Computed values

orthorhombic BaCd2S3 (#65), on the lattice of SrCd2S3 / AM05 / mean density of states in a window of roughly ±0.2 eV centred on EF 0.104 states/eV per atom
tetragonal ordered Ga0.8Al0.2P (#119) / PET-MAD-S 1.6 (machine-learned potential) (remark: without LO-TO splitting) / highest phonon wavenumber at q = 0 (without LO–TO splitting) 458 cm^-1